First-principles data

(2×2)-O/Ru(0001) (0.25 ML, hcp hollow), P atom (bonded to 3 Cl, and to Ru of the surface) of intact adsorbed PCl3, coverage 0.99 per nm² | PBEsol ΔSCF on r2SCAN+rVV10 geometries (remark: not checked against measurements; at best metastable, as a reacted form is lower) | XPS chemical shift of P 2p3/2 vs. P bonded to 3 Cl in PCl3(g) (adsorbate-free surface work function added) -2.42 eV
bare C54-TiSi2(001), P atom (bonded to 2 Si and 2 Ti of the surface) of reacted PCl3 (split into P (on Si and Ti) and 3 × Cl (on Ti)), coverage 0.64 per nm² | PBEsol ΔSCF on r2SCAN+rVV10 geometries (remark: not checked against measurements; the thin slab distorts; the surface is metastable, as it has a lower form; other products may be lower) | XPS chemical shift of P 2p3/2 vs. P bonded to 3 Cl in PCl3(g) (adsorbate-free surface work function added) -7.27 eV